{"compound": "In2Ge", "space_group": "Fm-3m", "method": "PET-MAD-S 1.6 (machine-learned potential)", "remark": "without LO-TO splitting", "highest optical phonon frequency at Γ [cm⁻¹]": 119}